1. Al2BP3O12 (P63/m): r²SCANh formation energy -2.8 eV/atom
2. ScTi9N9 (P-1): r2SCAN formation energy -1.9 eV/atom
3. Cu2CdIn2S5 (Cm): HSE06 formation energy -0.7 eV/atom
4. CrSb2S4Br (C2/m): r2SCAN formation energy -0.6 eV/atom
5. Ti3InH (Pm-3m): r2SCAN formation energy -0.3 eV/atom
6. strontium gallate (Pnma): r2SCAN formation energy -2.4 eV/atom
7. ScTi4N5 (C2/m): r2SCAN formation energy -2.0 eV/atom
8. alpha-zinc orthovanadate: r²SCANh formation energy -2.2 eV/atom
9. Cu3AsS4 (P-43m): HSE06 formation energy -0.3 eV/atom; vs expt.: Cu3AsS4 (phase not stated): formation enthalpy -172.2 kJ/mol (298 K, EMF)
10. YTa3O9 (P21/m): r²SCAN+rVV10 formation energy -3.4 eV/atom
11. MgAl2SiN4 (I-42m): r2SCAN formation energy -1.5 eV/atom
12. Sr4CaO5 (I4/m): PBE0 formation energy -2.8 eV/atom
13. Ba2ZnTeO6 (R-3m): HSEsol formation energy -2.1 eV/atom
14. ErMg5Rh6 (Cmmm): r2SCAN formation energy -0.6 eV/atom
15. Zr4Co4Ge7 (I4/mmm): PBEsol formation energy -0.7 eV/atom
16. BaLaCuTe3 (Pnma): r2SCAN formation energy -1.5 eV/atom